Computed values

Compound & System & Theory & Remark & Vertical level above valence band of amorphous InGaZn4O7 (charge -1 to -2) [eV] & Relaxation energy after the vertical transition (charge -1 to -2) [eV] & Mass-weighted displacement ΔQ between the charge states (-1/-2) [amu^½ Å] \\
\hline
near-interfacial O_i defect in an a-HfO$_{2}$/a-InGaZn$_{4}$O$_{7}$ stack & interface 2, depth 1.6 Å (a-HfO$_{2}$), coordinated by 1 O at charge +2 and by 1 Hf, 1 In, 2 Zn at charge -2 & HSE06 hybrid DFT & one site in one model; the defect moves or rebonds away from this site; its depth differs with its charge; this method missed its lab check; includes rebonding & 3.29 & 1.30 & 12.8 \\